With HSE06@PBE, we obtain for AlGaInSb₃ in #8 (started as Cm (form 1)) a calculated band gap of 0.68 eV.
With PBE, we obtain for titanium orthosilicate in #186 a density of 1.850 g/cm³, a mean distance to the nearest neighbour of 1.662 Å and a lattice constant a of 5.624 Å.
Calculations on γ'-molybdenum monocarbide in #194 with PBEsol yield a volume of 10.2 Å³/atom.
Calculations on Zr₂HfN₃ in #12 with PET-MAD-S 1.6 (machine-learned potential) yield a volume of 12.0 Å³/atom.
Calculations on In8P5As3 in Pm with PBE yield a shortest distance from As to its first shell of neighbours of 2.647 Å and a longest distance from As to its first shell of neighbours of 2.671 Å.
Calculations on GeSi₃O₈ in #12 (+2% biaxial strain in the (100) plane) with PBEsol yield a lattice constant a of 8.333 Å, a lattice constant b of 5.583 Å, a lattice constant c of 4.341 Å, a density of 4.685 g/cm³, a mean distance to the nearest neighbour of 1.800 Å and a shortest distance from O to its first shell of neighbours of 1.782 Å.
Calculations on GeSnO4 in Cmmm (+3% uniaxial strain along [010], other dimensions held) with PBEsol (remark: without LO-TO splitting) yield a highest zone-center phonon frequency of 742 cm-1.
With r²SCAN+rVV10, we obtain for Hg₃TlO₂ in #51 a density of states within about 0.4 eV of the Fermi level of 0.220 states/eV per atom.